Simulation summary

W3S5Se, neutral vacant tungsten site (next to 4 S and 2 Se) in a sheet, 27-atom cell, from the pure elements | PBEsol | defect formation energy 6.6 eV
(11-20)-oriented ordered InP0.5Sb0.5 surface (#156), 8.9 Å film | PET-OMat-S (machine-learned potential) | specific surface energy 0.3 J m⁻²
Sn3Ge3Si2 (P3m1) | r2SCAN | electronic density of states near the Fermi level (within about 0.4 eV) 0.057 states/eV per atom
(100)-oriented SnSi2Ge3 surface (#119), 6.1 Å film, hydrogen-capped | PBEsol | centre-to-centre vertical distance between the film's highest and lowest atoms other than hydrogen 4.141 Å | smallest separation between two non-hydrogen atoms 2.384 Å